r²SCAN run on La3Cu4Sb4O2 [I4/mmm] finished: 5s-projected electron count per Sb site in the occupied bands = 1.6, band center ε_5s − EF of occupied Sb states = -9.73 eV, 5p-projected electron count per Sb site in the occupied bands = 3.8, band center ε_5p − EF of occupied Sb states = -3.12 eV, 2p-projected electron count per O site in the occupied bands = 4.7, band center ε_2p − EF of occupied O states = -3.95 eV
r2SCAN+rVV10 run on BiSn5Te4 [I4/mmm] finished: principal component of the electric field gradient at the bismuth site = -33.7 ×10²¹ V/m², η of the EFG at Bi = 0.00, Bi quadrupolar coupling magnitude = 343 MHz, highest zero-field quadrupole resonance frequency of the Bi nuclei = 57.2 MHz
r²SCAN run on CaRh2GaSi [I4mm] finished: width of the hyperbolic frequency range = 0.00 eV, average interband dielectric loss factor ε″ over the 800–2500 nm band = 20
r²SCAN run on MoPd9Au2 [P4/mmm] finished: Mo 4d partial density of states at the Fermi level per eV per Mo atom = 1.81, Pd 4d partial density of states at the Fermi level per eV per Pd atom = 0.86, Au 5d partial density of states at the Fermi level per eV per Au atom = 0.32